{"formula": "Ga6 Ir6 Mg1", "sg": "#191", "case": "in the MgCo₆Ga₆ lattice", "xc": "DFT-PBEsol", "theoretical bandgap [eV]": 0.00}